MoNbSe4 (P-3m1, trigonal), V_{Se}^{×} (site 1 of 4), 36 atoms per supercell
functional: optB88-vdW
remark: doubtful
DOS near E_F (about ±0.4 eV): 0.388 states/eV per atom